r²SCAN predicts that antimony-121 Mössbauer spectra of tetragonal PdAuSb in I4mm has an antimony isomer shift referenced to InSb of -2.14 mm/s, a Mössbauer quadrupole coupling of antimony of 4.37 mm/s, an electric field gradient V_zz at Sb of -9.96 ×10²¹ V/m² and a η of the EFG at Sb of 0.00.

r²SCAN gives antimony-121 Mössbauer spectra of tetragonal CsSbClF3 in I-42m an antimony isomer shift referenced to InSb of -6.10 mm/s, a Mössbauer quadrupole coupling of antimony of 14.50 mm/s, an electric field gradient V_zz at Sb of -33.1 ×10²¹ V/m² and a η of the EFG at Sb of 0.01.

r²SCAN+rVV10 gives antimony-121 Mössbauer spectra of rhombohedral Bi2SbAs in R3m an antimony isomer shift referenced to InSb of -2.08 mm/s, a Mössbauer quadrupole coupling of antimony of 1.42 mm/s, an electric field gradient V_zz at Sb of -3.25 ×10²¹ V/m² and a η of the EFG at Sb of 0.00.

r²SCAN+rVV10 predicts that antimony-121 Mössbauer spectra of monoclinic Bi3SbTe2 in C2/c has an antimony isomer shift referenced to InSb of -1.71 mm/s, a Mössbauer quadrupole coupling of antimony of -2.20 mm/s, an electric field gradient V_zz at Sb of 5.03 ×10²¹ V/m² and a η of the EFG at Sb of 0.62.

r²SCAN+rVV10 gives the 121Sb Mössbauer spectrum of SrCuAgSb2 in I-4m2 an antimony isomer shift referenced to InSb of 0.32 mm/s, a Mössbauer quadrupole coupling of antimony of -11.69 mm/s, an electric field gradient V_zz at Sb of 26.7 ×10²¹ V/m² and a η of the EFG at Sb of 0.04.

r²SCAN+rVV10 predicts that antimony-121 Mössbauer spectra of tetragonal BeGeSb2 in I-42d has an antimony isomer shift referenced to InSb of 0.49 mm/s, a Mössbauer quadrupole coupling of antimony of 14.35 mm/s, an electric field gradient V_zz at Sb of -32.7 ×10²¹ V/m² and a η of the EFG at Sb of 0.62.

r²SCAN predicts that the 121Sb Mössbauer spectrum of Ni2PdSb in Pmmn has an antimony isomer shift referenced to InSb of 2.83 mm/s, a Mössbauer quadrupole coupling of antimony of 0.91 mm/s, an electric field gradient V_zz at Sb of -2.08 ×10²¹ V/m² and a η of the EFG at Sb of 0.73.

r²SCAN+rVV10 predicts that the 121Sb Mössbauer spectrum of Ba2SbS3 in Immm has an antimony isomer shift referenced to InSb of -5.59 mm/s, a Mössbauer quadrupole coupling of antimony of 12.29 mm/s, an electric field gradient V_zz at Sb of -28.0 ×10²¹ V/m² and a η of the EFG at Sb of 0.33.

r²SCAN gives antimony-121 Mössbauer spectra of monoclinic SrLaCuSbO6 in Pc an antimony isomer shift referenced to InSb of 7.76 mm/s, a Mössbauer quadrupole coupling of antimony of 3.62 mm/s, an electric field gradient V_zz at Sb of -8.26 ×10²¹ V/m² and a η of the EFG at Sb of 0.19.

r²SCAN predicts that the 121Sb Mössbauer spectrum of Zn2FeSbO6 in R3 has an antimony isomer shift referenced to InSb of 7.75 mm/s, a Mössbauer quadrupole coupling of antimony of -0.33 mm/s, an electric field gradient V_zz at Sb of 0.75 ×10²¹ V/m² and a η of the EFG at Sb of 0.02.

r²SCAN gives antimony-121 Mössbauer spectra of orthorhombic RhPd14Sb in Amm2 an antimony isomer shift referenced to InSb of 1.71 mm/s, a Mössbauer quadrupole coupling of antimony of 1.25 mm/s, an electric field gradient V_zz at Sb of 2.85 ×10²¹ V/m² and a η of the EFG at Sb of 0.97.

r²SCAN gives antimony-121 Mössbauer spectra of tetragonal NbPd9Sb2 in P4/mmm an antimony isomer shift referenced to InSb of 1.00 mm/s.

r²SCAN predicts that antimony-121 Mössbauer spectra of tetragonal BaCu4SbAs2 in P4/mmm has an antimony isomer shift referenced to InSb of 0.71 mm/s and a Mössbauer quadrupole coupling of antimony of -0.18 mm/s.

r²SCAN predicts that antimony-121 Mössbauer spectra of cubic SrCo4Sb12 in Im-3 has an antimony isomer shift referenced to InSb of -0.87 mm/s, a Mössbauer quadrupole coupling of antimony of 6.43 mm/s, an electric field gradient V_zz at Sb of -14.7 ×10²¹ V/m² and a η of the EFG at Sb of 0.47.

r²SCAN gives antimony-121 Mössbauer spectra of monoclinic MnPd6Sb2 in C2/m an antimony isomer shift referenced to InSb of 1.71 mm/s, a Mössbauer quadrupole coupling of antimony of 1.72 mm/s, an electric field gradient V_zz at Sb of -3.92 ×10²¹ V/m² and a η of the EFG at Sb of 0.56.

r²SCAN+rVV10 gives antimony-121 Mössbauer spectra of monoclinic Cs3SbAt in C2/m an antimony isomer shift referenced to InSb of 0.44 mm/s, a Mössbauer quadrupole coupling of antimony of -18.18 mm/s, an electric field gradient V_zz at Sb of 41.5 ×10²¹ V/m² and a η of the EFG at Sb of 0.04.